| crystal | space group | case | theory | remark | result |
|---|---|---|---|---|---|
| monoclinic Fe6CoRh4Ga | P2/m, No. 10 | - | r²SCAN | - | net spin moment 1.96 μB per atom |
| trigonal NiIn2Te4 | P-3m1, No. 164 | - | r²SCAN | - | net spin moment 0.00 μB per atom |
| ZrMoO4 | P-421m | - | r²SCAN | the magnetic order is undecided | maximum local magnetic moment 0.25 μ_B; saturation magnetization 0.00 T; absolute spin polarisation at the Fermi level 0.00 %; ferromagnetic stabilization energy relative to the lowest competing magnetic order -1 meV per magnetic atom |
| rhombohedral BiScO2 | R-3, No. 148 | - | r2SCAN+rVV10 | - | net spin moment 0.00 μB per atom |
| trigonal MoGa2B | P-3m1, No. 164 | - | r²SCAN | - | E_form -0.21 eV/atom |
| orthorhombic Mn2AlSi3B24 | Pmn2_1, No. 31 | - | r²SCAN | - | E_form -0.02 eV/atom |
| tetragonal aluminum orthoborate | I-4m2, No. 119 | - | r²SCAN | - | computed band gap 6.72 eV |
| cubic ScMnNi4 | F-43m, No. 216 | (100)-oriented surface | r²SCAN | - | surface energy per unit area 2.17 J m⁻² |
| hexagonal V5Os3B12 | P-6m2, No. 187 | (10-15)-oriented surface | r²SCAN | - | surface energy per unit area 2.80 J m⁻² |
| monoclinic MgSn2Sb2 | C2, No. 5 | NSP calculation | r2SCAN+rVV10 | - | E_form -0.15 eV/atom |
| Mo5Mn6Si8 | Pnma | (001) surface | r²SCAN | - | work function Φ 4.53 eV |
| monoclinic VAsO4F | P2/c, No. 13 | - | r2SCAN+U+rVV10 | - | mean atomic volume 9.7 A^3/atom |